compound & space group & system & functional & remark & result \\
\hline
trigonal Ti$_{2}$Co$_{2}$NiSi$_{4}$ & P-3m1, no. 164 & - & OFR2 & - & density of states within about 0.2 eV of the Fermi level 0.500 states/eV per atom \\
Hf₄NbVGe₄ & P4/m & - & DFT-PBEsol & - & volume 17.3 Å³/atom \\
tetragonal Mg$_{2}$TiGa & P4/mmm, no. 123 & point defect $\mathrm{Ga_{Mg}}$[0], calculated in a cell of 32 atoms & DFT-PBEsol & - & density of states within about 0.4 eV of the Fermi level 0.536 states/eV per atom \\
NiSi2 & Fm-3m & (311) surface, 19.5 Å film & r²SCAN+rVV10 & - & density of states within about 0.2 eV of the Fermi level 0.229 states/eV per atom \\
tetragonal TiTa & P4/nmm, no. 129 & (100) slab, 8.2 Å slab & DFT-HSE06 & - & work function 3.45 eV \\
rhombohedral LaTlSeTe & R3m, no. 160 & (11-20) slab, 8.9 Å slab & rSCAN & - & electron affinity 2.84 eV \\
VMo2CrO6 & R3 & neutral Mo interstitial, 40-atom cell & r²SCAN-L & doubtful: the moment doesn't fit the electron count, so bands are partly filled on this k-mesh & net spin moment of the cell 3.475 μB; largest spin moment on one atom 1.893 μB \\
Co$_{2}$NiSi$_{3}$ & - & (11-20) thin film, slab thickness ca. 8 Å, Miller indices {110} in the underlying cubic lattice, Ir substitution at the outermost Co positions & DFT (LDA) & - & work function 4.93 eV \\
orthorhombic CoPt$_{3}$Ni$_{2}$ & Cmmm, no. 65 & (010) slab, 17.0 Å slab & DFT-PBEsol & - & work function 5.38 eV \\
Ag6Cu & R-3 & neutral Ne interstitial, 28-atom cell & DFT-r2SCAN & - & largest shift of a host atom 1.188 Å \\
PtPdAgB & R3m & (11-20) surface, 6.1 Å film & r²SCAN+SOC & doubtful & density of states within about 0.2 eV of the Fermi level 0.256 states/eV per atom \\
CaLa2HfO6 & R3 & V substituting for Hf, 1 in 4 & DFT-r2SCAN & - & net spin moment of the cell 1 μB; largest spin moment on one atom 0.832 μB \\